| Crystal | System | Method | Remark | ⁶⁷Zn NQCC (C_Q) [MHz] |
|---|---|---|---|---|
| a-InGaZnO4 at a low density of 4.75 g/cm³ | Zn atom (bonded to 4 O at 1.93 to 2.10 Å), defect-free, quenched sample 8 | LAK on r2SCAN geometries | such values missed their lab check; a learned potential made the glass | 28.1 |